Computed values

Crystal, Space group, Theory, Result
NiMn(PO4)2, R3, r2SCAN+U, energy above the convex hull 44 meV atom⁻¹; volumetric mass density 3.69 g cm⁻³
Ca4Fe3CrO10, P2_1/c, r2SCAN+U, energy above the convex hull 9 meV atom⁻¹; volumetric mass density 4.05 g cm⁻³
Cs4Ce3YS8, R-3m, r2SCAN+rVV10, energy above the convex hull 7 meV atom⁻¹; cohesive energy 4.96 eV per atom; volumetric mass density 4.37 g cm⁻³
RbCeS2Cl, P2_1/m, r2SCAN+rVV10, energy above the convex hull 120 meV atom⁻¹; cohesive energy 4.57 eV per atom; volumetric mass density 3.53 g cm⁻³